Simulation summary

Sr3Ti2O6 (I4/mmm, tetragonal); HSE06; density of states within about 0.4 eV of the Fermi energy 0.187 states/eV per atom
alpha-FeSi2, iridium substituting for silicon (IrSi), 1 in 16; HSE06; density of states within about 0.4 eV of the Fermi energy 0.169 states/eV per atom
CeCoIrB2C (F222, orthorhombic); r2SCAN (remark: doubtful); density of states within about 0.4 eV of the Fermi energy 0.879 states/eV per atom
Ti3In3Al2, (10-10)-cut slab, about 13 Å thick (on the ordered crystal's own axes); PBEsol; density of states within about 0.2 eV of the Fermi energy 0.746 states/eV per atom
SrPdIn4 (Cmcm, orthorhombic); BLYP; density of states within about 0.4 eV of the Fermi energy 0.411 states/eV per atom
Na2TlPS4 (I-42m, tetragonal), (100) face, 14.1 Å film; HSE06; computed E_gap 3.3 eV
ZrFeNiSi2 (I-4m2, tetragonal), (100) face, 5.6 Å film; HSE06 (remark: doubtful); vacuum work function 4.5 eV
Sr2CuO2ClI (I4mm, tetragonal), (100) face, 5.9 Å film; HISS; vacuum work function 4.7 eV